Computed values

MnSbF₈ (C2), bands: r2scan by constrained RPA (on r2SCAN's bands without spin) → U_cRPA (frontier d bands) 6.5 eV, on-site exchange interaction J of the frontier d bands in the constrained random-phase approximation 0.47 eV, U/W for the frontier d manifold in the constrained random-phase approximation 3.23
Sr2Ag(PO4)2 (C2/m) by constrained RPA (on PBEsol's bands without spin) → U_cRPA (frontier d bands) 2.9 eV, U/W for the frontier d manifold in the constrained random-phase approximation 3.67, ion-to-ion electron-transfer cost over the orbitals' spread due to hopping 3.14
RbMnCl3 (Pm-3m) by constrained RPA (on PBEsol's bands without spin) → U_cRPA (frontier d bands) 4.7 eV, on-site exchange interaction J of the frontier d bands in the constrained random-phase approximation 0.49 eV, U/W for the frontier d manifold in the constrained random-phase approximation 2.03, ion-to-ion electron-transfer cost over the orbitals' spread due to hopping 3.96
rhombohedral CrCl3 (R-3), bands: r2scan by constrained RPA (on r2SCAN's bands without spin) → U_cRPA (frontier d bands) 3.8 eV, on-site exchange interaction J of the frontier d bands in the constrained random-phase approximation 0.46 eV, U/W for the frontier d manifold in the constrained random-phase approximation 5.70, ion-to-ion electron-transfer cost over the orbitals' spread due to hopping 6.18
Ti₂SeBr₄ (C2/m), bands: r2scan by constrained RPA (on r2SCAN's bands without spin) → U_cRPA (frontier d bands) 3.2 eV, on-site exchange interaction J of the frontier d bands in the constrained random-phase approximation 0.35 eV, U/W for the frontier d manifold in the constrained random-phase approximation 0.82, ion-to-ion electron-transfer cost over the orbitals' spread due to hopping 1.42
NaCuF₃ (Pnma), bands: r2scan by constrained RPA (on r2SCAN's bands without spin) → U_cRPA (frontier d bands) 6.3 eV, on-site exchange interaction J of the frontier d bands in the constrained random-phase approximation 0.64 eV, U/W for the frontier d manifold in the constrained random-phase approximation 3.85, ion-to-ion electron-transfer cost over the orbitals' spread due to hopping 3.85
CaCuF₄ (I4/mcm), bands: r2scan by constrained RPA (on r2SCAN's bands without spin) → U_cRPA (frontier d bands) 6.7 eV, U/W for the frontier d manifold in the constrained random-phase approximation 17.52, ion-to-ion electron-transfer cost over the orbitals' spread due to hopping 21.55
KNa₂FeF₆ (Fm3̄m), bands: r2scan by constrained RPA (on r2SCAN's bands without spin) → U_cRPA (frontier d bands) 7.2 eV, on-site exchange interaction J of the frontier d bands in the constrained random-phase approximation 0.55 eV, U/W for the frontier d manifold in the constrained random-phase approximation 2.71, ion-to-ion electron-transfer cost over the orbitals' spread due to hopping 46.94
KTiF₄ (P4/mmm), bands: r2scan by constrained RPA (on r2SCAN's bands without spin) → U_cRPA (frontier d bands) 7.8 eV, on-site exchange interaction J of the frontier d bands in the constrained random-phase approximation 0.51 eV, U/W for the frontier d manifold in the constrained random-phase approximation 5.17, ion-to-ion electron-transfer cost over the orbitals' spread due to hopping 5.35
VOF2·H2O (Cm), bands: r2scan by constrained RPA (on r2SCAN's bands without spin) → U_cRPA (frontier d bands) 6.1 eV, U/W for the frontier d manifold in the constrained random-phase approximation 4.41, ion-to-ion electron-transfer cost over the orbitals' spread due to hopping 4.48
Li₄ZnFe₃O₈ (R3̄m) by constrained RPA (on PBEsol's bands without spin) → U_cRPA (frontier d bands) 3.5 eV, on-site exchange interaction J of the frontier d bands in the constrained random-phase approximation 0.45 eV, U/W for the frontier d manifold in the constrained random-phase approximation 1.11
KVOF₃ (Cm) by constrained RPA (on PBEsol's bands without spin) → U_cRPA (frontier d bands) 4.2 eV, U/W for the frontier d manifold in the constrained random-phase approximation 5.64, ion-to-ion electron-transfer cost over the orbitals' spread due to hopping 5.28
K2V4O9 (I-4), bands: r2scan by constrained RPA (on r2SCAN's bands without spin) → U_cRPA (frontier d bands) 3.2 eV, U/W for the frontier d manifold in the constrained random-phase approximation 4.28
CsFeO₂ (I4̄2d) by constrained RPA (on PBEsol's bands without spin) → U_cRPA (frontier d bands) 4.9 eV, on-site exchange interaction J of the frontier d bands in the constrained random-phase approximation 0.45 eV, U/W for the frontier d manifold in the constrained random-phase approximation 1.54, ion-to-ion electron-transfer cost over the orbitals' spread due to hopping 2.43
NiBr₂ (I4₁/amd) by constrained RPA (on PBEsol's bands without spin) → U_cRPA (frontier d bands) 3.8 eV, on-site exchange interaction J of the frontier d bands in the constrained random-phase approximation 0.45 eV, U/W for the frontier d manifold in the constrained random-phase approximation 1.67, ion-to-ion electron-transfer cost over the orbitals' spread due to hopping 1.95